Computed values

* aluminum nitride (AlN), C-for-Al substitution, charge +2, spin 1/2, about Cs symmetry, nucleus: Al with 4 N at 1.86 to 1.88 Å, 1.88 Å from the atom with the most spin, mean of 2 alike: DD-PBE0 on HSE06 geometries quadrupole coupling constant C_Q(²⁷Al) -3.68 MHz, spin-up minus spin-down electron count in the atom's Voronoi cell 0.001 electrons
* sapphire (aluminum oxide), Al vacancy, charge -2, spin 1/2, about C1 symmetry, nucleus: Al with 6 O at 1.84 to 1.99 Å, 1.99 Å from the atom with the most spin: DD-PBE0 on HSE06 geometries quadrupole coupling constant C_Q(²⁷Al) 4.83 MHz, spin-up minus spin-down electron count in the atom's Voronoi cell -0.006 electrons